The (100) face of Ca2Au2Pb (No. 127) (slab thickness = 7.9 Å) was studied in LDA, where its work function equals 3.01 eV. The (001) face of Ti2NbN3 (No. 139) (slab thickness = 12.9 Å) was studied in revPBE, where its work function equals 3.00 eV. Within rev-vdW-DF2, the (11-20) face of PdNiSi4 (No. 166) (slab thickness = 3.9 Å) is found to have a work function of 4.50 eV. The (100) surface of InBi (P4/nmm) (9.9 Å film) was studied in GGA-PBE, where its work function equals 3.95 eV.